{"formula": "clean RuAl(110) surface", "case": "surface Al atom (bonded to 6 Ru and 4 Al, and to Cl and Nb of the adsorbate; level with the adsorbate-free surface's top heavy atom) beside reacted NbCl5 (split into Cl3Nb (on Al and Ru) and 2 × Cl (on Al and Ru)), coverage 1.00 per nm²", "xc": "RPBE ΔSCF on r²SCAN+rVV10 geometries", "remark": "its lab check passed, but had no case like this; other products may be lower", "core-level Al 2p3/2 binding-energy shift (relative to the substrate's own line) [eV]": 0.80}